1. CeNi2Al3 (P6/mmm), Lu substituting for Ce, 1 in 6: PET-OMat-S (machine-learned potential) substitution energy E_sub -0.06 eV
2. ScTiMn4 (F-43m, #216), zirconium on the scandium site (ZrSc), 1 out of 4: MACE-MPA-0 (machine-learned potential) substitution energy E_sub -0.08 eV
3. Ni5GaSe8 (I-4m2, #119), phosphorus on the selenium site (PSe) (next to 1 Ga and 3 Ni), 1 out of 16: DFT-PBEsol substitution energy E_sub 0.20 eV
4. Ca3Ag3Ga (P-1), Cd substituting for Ga, 1 in 4: PET-MAD-S 1.6 (machine-learned potential) substitution energy E_sub 0.38 eV
5. ScSbSe2Te (P1, #1), chlorine on the tellurium site (ClTe) (next to 2 Sb and 1 Sc), 1 out of 6: r2SCAN+D3(BJ) substitution energy E_sub -0.20 eV
6. sinoite (Si2N2O), vanadium on the silicon site, 1 out of 16: TPSS (remark: doubtful: it includes the strain energy of another functional's geometry) substitution energy E_sub 2.26 eV
7. Mn2CoNi5 (P4/mmm), Ag substituting for Mn (next to 12 Ni), 1 in 8: DFT-r2SCAN substitution energy E_sub 2.15 eV
8. TiS3 (P2_1/m, #11), yttrium on the titanium site (YTi), 1 out of 8: SevenNet-l3i5+D3(BJ) (machine-learned potential) substitution energy E_sub -0.70 eV